First-principles data

A neutral Nb monovacancy (next to 1 Ir, 12 Mn and 3 Nb) in IrMn₈Nb₃ (P3m1) (supercell size: 36 atoms, reference: pure elements) was studied in MACE-MPA-0 (machine-learned potential), where its E_form equals 3.59 eV.
Within HSE06, a neutral Mg-on-Ni antisite in CaMgNiGe2 (I-4m2) (25-atom cell, from the pure elements) (remark: doubtful: it includes the strain energy of another functional's geometry) is found to have an E_form of -0.14 eV.